Computed values

When an O vacancy near the interface of HfO2 on Ge(001) (0.4 Å into the amorphous HfO2 from interface 1, the upper (001) face of Ge against HfO2) is calculated with HISS (remark: one site in one model; a metastable level in HSE06; a nearby site is lower; a lower state of another sort isn't counted; includes a wider rearrangement of the stack; the carrier is trapped on other atoms nearby; a lower structure may be missing; a broken-symmetry spin state; the same calculation in HSE06 missed its lab check), the +2/+1 CTL with respect to the VBM of Ge is 0.13 eV.
When an O atom (bonded to 1 Ga and 2 Zn; 3.57 Å from the defect) at an O vacancy holding two H (charge +2; as one H on metal and a hydroxyl; the missing O was bonded to 1 Ga and 3 Zn; nearest metals Ga at 1.7 Å, Zn at 2.3 Å, Zn at 2.8 Å, Zn at 3.0 Å and Zn at 3.4 Å) in amorphous Ga-Zn oxide (Ga:Zn = 1:2) is calculated with HSE06 on r2SCAN geometries (remark: such values missed their lab check; a learned potential made the glass), the ¹⁷O quadrupole coupling constant (C_Q) is -3.69 MHz.
When a free-standing (112) slab of tetragonal (P42/nmc) Hf₀.₅Zr₀.₅O₂ with 8 cation layers (indexing cell: 3.6 × 3.6 × 5.2 Å, cation order: alternating Hf/Zr planes, H₂O coverage: 2 per 37 Å² cell on each face) is calculated with r2SCAN+rVV10 (remark: the same calculation in HSE06 missed its lab check; it may have no barrier to the lower form; sensitive to the arrangement of H; only metastable; the k-mesh can miss a band edge), the bulk-referenced IP of the surface with the higher vacuum energy is 6.95 eV and the bulk-referenced ionization potential on the side with the lower vacuum level is 6.49 eV.
We ran PBEsol on rescaled r2SCAN geometries on a free-standing 0.67 nm thick (100) film of NbP (I41md) (4 atomic layers, with 2.6 H atoms/nm² adsorbed in an ordered layer on the top face, 300 K, current along [001]) (remark: not checked against measurements) and found that its width-normalised Sharvin conductance GSh/W is 2.71 G₀/nm, its Sharvin conductance per unit area is 0.316 ×10¹⁵ S/m², its per-area ballistic conductance ratio (G/A)/(G/A)_bulk is 11.8, its conductivity ratio σ/σ_bulk assuming equal, constant relaxation times is 11.1 and its ballistic conductance relative to the clean film along the same crystal direction is 1.15.
We ran r2SCAN+rVV10 on one Ni adatom on strained Rh(111) (εxx = εyy = +1.5%) (remark: not checked against measurements; the slab's magnetism may be an artefact) and found that its Ed (hopping, easiest direction) is 0.208 eV.
We ran LAK with a full core hole on r2SCAN geometries on an O atom (neighbours Ga at 1.87 Å (which has 5 O), Ga at 1.87 Å (4 O), Ga at 1.96 Å (5 O)) in amorphous InGaZnO₄ with a low mass density of 4.75 g cm⁻³ (no defects, quench #7, broadening = 1 eV, energy calibrated to expt. ZnO peak) (remark: not checked against measurements; a learned potential made the glass) and found that its O K-edge absorption cross section at the 1st of 2 peaks is 1.21 Mb and its O K-edge XAS peak cross-section (peak 2 of 2) is 1.02 Mb.
We ran r2SCAN+rVV10//rev-vdW-DF2 on the reaction ScCp3* → Sc(cyclo[CCHCHCHCH])Cp2* + H* on Al/Sc-terminated Al3Sc(111) precovered with 15.3 Al per nm² (slab area 2.03 × 10⁻¹⁴ cm² per cell) (remark: the same calculation in rev-vdW-DF2 missed its lab check on clean surfaces' barriers; the surface itself rearranges; the barrier may be too high, as the path starts above the reactants' lowest state; a lower path, on which other bonds change too, may exist; the barrier may be too low, as DFT didn't follow the whole path) and found that its barrier height from the adsorbed reactant to the transition state is 0.99 eV.
We ran r2SCAN+rVV10//rev-vdW-DF2 on N2 adsorbed on Si/Ti-terminated Ti5Si3(0001) (remark: the same calculation in rev-vdW-DF2 missed its lab check; run without spin, with rev-vdW-DF2's change with spin added; the program warned about an electronic state) and found that its adsorption energy (negative values indicate binding) is -2.58 eV and its E_form using NH₃ gas and H₂ gas as references is -0.59 eV.
We ran RPBE//r2SCAN+rVV10 on the etch step (*Si)2(*SiF)GeF → the surface without it + GeF2(g) (GeF2 leaving, with its neighbour's F; Ge in place of the reacting Si atom) on silicon (100)-(2×1) with a single fluorine on each dimer atom (periodic surface cell, 1.18 nm² in area) (remark: r2SCAN+rVV10 missed its lab check on barriers; for the first to leave a perfect terrace; the products lie above the transition state; the saddle covers only part of the step) and found that its activation barrier is 1.98 eV.
We ran rev-vdW-DF2//r2SCAN+rVV10 on the removal of one surface atom as WBr3(g) on initially clean W(110) after adsorption of 14.2 Br atoms per nm² (periodic surface cell, 0.85 nm² in area) (remark: not checked against measurements; a rebuilt layer, which a real surface needn't reach; an upper bound) and found that its ΔE_rem (minimum over sites found, any ligands supplied by the surface) is 1.13 eV.
When the reaction Ru(C2H5)Cp(CO)2* → RuCp(CO)2* + C2H5* on Ru(0001) precovered with 3.1 C2H5 per nm² (slab area 1.59 × 10⁻¹⁴ cm² per cell) is calculated with harmonic transition-state theory on rev-vdW-DF2 (remark: this method missed its lab check on clean surfaces' barriers; the barrier may be too high, as the path starts above the reactants' lowest state; any barrier to entering the layer is left out; may be too fast, as any rise to the separated fragments isn't counted), the base-10 logarithm of the reaction probability per incident gas molecule at 300 °C, if not blocked by the layer is 0.0.
When the band of the antisymmetric Mo-N stretch of N bonded to two C and Mo (mixed with the symmetric N-C stretch of CH3 bonded to N; rock of CH3 bonded to N; one mode per cell) at the reacting site after the step O-Mo(NMe2)3* → O-MoH(NMe2)2* + MeN=CH2 (earlier: Mo(NMe2)4 binds at O-H and loses NMe2 as HNMe2) on hydroxylated (101) face of α-cristobalite SiO₂ with 4.9 OH nm⁻² present as single silanols (computational cell 1.6 nm² in area) is calculated with r2SCAN+rVV10 (remark: the product may have lower forms), the average length of the stretching bonds is 1.901 angstrom, the bond-projected interatomic force constant in Cartesian coordinates is 21.0 eV/Å² and the contrib. of named motion to band is 44 %.
When an In atom (neighbours O at 2.08, 2.16, 2.21, 2.25 and 2.33 Å; nearest metal Zn at 2.99 Å; 2.83 Å from the defect) at interstitial H (charge +1; as a hydroxyl; nearest metals Ga at 2.5 Å, Zn at 2.5 Å, Zn at 2.6 Å, In at 2.8 Å and Ga at 3.0 Å) in amorphous In-Ga-Zn oxide (In:Ga:Zn = 1:2:1) is calculated with LAK ΔSCF on r2SCAN geometries (remark: not checked against measurements; a learned potential made the glass; without the cell's charged background, about 0.2 eV higher per unit of positive charge), the In 3d core-level shift (CLS) from the mean In binding energy in the pristine film is 1.05 eV.
We ran ωB97M-V/C-PCM//B3LYP-D4 on the reaction of H₃O⁺(aq) with the SiGe model cluster GeH(SiH₃)₂-OH that hydrolyzes the Ge–O bond (1 M etchant, 3 more waters treated explicitly, associative channel) (remark: this method missed its lab check) and found that its free energy of the pre-reaction complex with respect to the isolated reactants at 25 °C is 18.4 kJ mol⁻¹, its Gibbs free energy change for forming the intermediate adduct from the separated reactants at 25 °C is 16.6 kJ mol⁻¹, its Gibbs energy of the Ge–O cleavage/H-transfer transition state TS2 at 25 °C relative to the reactants at infinite separation is 19.1 kJ mol⁻¹ and its relative Gibbs energy of the post-reaction complex (25 °C, separated reactants as zero) is 20.3 kJ mol⁻¹.
We ran DFT-HSE06 on substitutional Ti on the Al site neighboring substitutional S on the N site (Ti_Al–S_N) in wurtzite aluminum nitride (charge 0, spin 1, about C3v symmetry, nucleus: Ti with 4 N at 2.04 to 2.42 Å and 1 S at 2.35 Å, part of the defect and with the most spin) and found that its N↑ − N↓ in the atom's Voronoi cell is 1.484 electrons, its s contribution to the site's PAW-sphere spin magnetisation is 0.011 electrons, its p-orbital spin population in the atom's PAW sphere is 0.011 electrons and its d-projected spin magnetization within the atom's PAW sphere is 1.347 electrons.
When boron-doped InP (F-43m) with a dopant concentration of 3.1×10²⁰ atoms/cm³ (1.56% of the indium replaced) (periodic doping, neutral charge state, lattice vectors held at pristine r2SCAN+rVV10 values, SOC off) is calculated with DFT-r2SCAN (remark: not checked against measurements), the conduction band velocity normalized to the undoped band's at the level one electron per dopant would reach (corrected for the dopant array's band folding) is 0.96, the Bloch spectral weight of the unfolded CB where EF would lie if each dopant donated one electron is 91 %, the B character of the conduction band at the Fermi level corresponding to one electron per dopant is 2.4 % and the wavefunction weight of the undoped conduction band on the replaced atom, at the nominal Fermi level for one electron per impurity atom is 0.9 %.
When substitutional Cr on the In site (Cr_In) in Al₃InAs₄ (#215) (alloy with an ordered atomic arrangement) is calculated with r2SCAN with HSE06 band edges (remark: this method missed its lab check on levels), the zero-phonon transition energy for hole capture by the q = -1 defect is 1.21 eV, the reorganisation energy λ for hole capture by a centre of charge -1 is 0.16 eV, the average phonon energy for hole capture in charge state -1 is 29 meV, the lower limit on the Huang–Rhys factor for hole capture by a center of charge -1 is 5.5, the classical activation energy for non-radiative capture of a hole by the defect with charge -1 is 1.76 eV and the luminescence band width at 300 K for capture of a hole by the defect with charge -1 is 0.22 eV.
When an Zn atom occupying an Ru site in amorphous Ru₇₀Ta₃₀ (sample mean, one value per site) is calculated with DFT-r2SCAN (remark: this method missed its lab check; a learned potential made the glass; sites were chosen for an easy hop of the host's atom), the vacancy-mechanism activation energy referenced to Ru self-diffusion, ΔEm − Eb with Eb positive for attraction is -0.46 eV.
When the Au interstitial (Auᵢ) in β-molybdenum disilicide (#180) (under the most favourable growth conditions for the dopant, Δμ_Au = 0 eV relative to the elemental phase) is calculated with r2SCAN with HSE06 band edges (remark: an unsure finite-size correction; a lower state may be missing; not checked against measurements), the formation energy in the +1 charge state with the Fermi level at the valence band maximum is 6.27 eV, the formation energy in the -1 charge state with the Fermi level at the valence band maximum is 7.19 eV and the ΔHf (EF = E_VBM + Eg/2) is 6.54 eV.
We ran DFT (LDA) on the 8-formula-unit perovskite SrZrO₃ cell containing 2 Y in place of Zr and 1 vacant O site (minimum-energy configuration among those sampled, fully optimized, Pm symmetry, a ≤ b ≤ c in pseudocubic notation, monodomain, clamped-cell response at 0 K) (remark: the same calculation in r2SCAN+rVV10 missed its lab check; the cell is polar, so this may be a frozen ferroelectric's response) and found that its lowest eigenvalue of ε(0) is 25.8, its middle eigenvalue of ε_static is 28.4 and its largest principal static dielectric constant is 38.5.
When SiH₂Cl₂* → SiHCl₂* + H* on Cl-precovered, Si-terminated NiSi₂(111) (8.7 Cl/nm²) (slab area 1.15 × 10⁻¹⁴ cm² per cell) is calculated with RPBE//rev-vdW-DF2 (remark: the surface itself rearranges; it binds differently on the clean surface), the ΔETS relative to the clean surface (gas-phase reference for both) is 2.23 eV.
When Tc on Sn's site in rutile SnO2 (P42/mnm) (charge 0, spin 3/2, about D2h symmetry, nucleus: Sn with 6 O at 2.06 to 2.07 Å, 3.19 Å from the atom with the most spin, mean of 2 alike) is calculated with r2SCAN on HSE06 geometries, the N↑ − N↓ in the atom's Voronoi cell is 0.012 electrons.
When a Si atom (bonded to 3 O at 1.63 to 1.65 Å and 1 Si at 2.50 Å; 1.2 Å from the defect's centre; 3.8 Å into the amorphous SiO2 from the interface) at an O vacancy (charge 0; 2.9 Å into the amorphous SiO2 from the interface) in a stack of amorphous Al₂O₃ on an amorphous SiO₂ substrate is calculated with r2SCAN ΔSCF on HSE06 geometries (remark: atoms' shifts narrowly missed their lab check; one small model of the interface; the frozen core made Si's shifts 12% too large in test molecules), the EB − ⟨EB⟩ for Si 2p (average taken inside the amorphous SiO₂ without the defect) is -0.62 eV.
When a Zn atom (neighbours O at 1.94, 1.96 and 2.02 Å; H at 1.69 Å; nearest metal Ga at 3.08 Å; 1.69 Å from the defect) at an O vacancy holding one H (charge 0; as H on metal; the missing O was bonded to 1 In, 1 Ga and 1 Zn; nearest metals Ga at 1.9 Å, Zn at 2.0 Å, In at 2.1 Å, In at 3.2 Å and In at 3.2 Å) in amorphous multicomponent oxide with In, Ga and Zn cations in a mole ratio of 2:3:1 is calculated with HSE06 on r2SCAN geometries (remark: not checked against measurements; a learned potential made the glass; it may ionize in a larger cell; the isotropic part lacks core polarization; this form is never the stable one in HSE06), the isotropic HFCC of ⁶⁷Zn is 45.6 MHz, the ⁶⁷Zn hyperfine tensor eigenvalue closest to zero is 43.5 MHz, the ⁶⁷Zn hyperfine tensor eigenvalue of second-largest magnitude is 44.1 MHz and the principal value of A(⁶⁷Zn) with the largest magnitude is 49.3 MHz.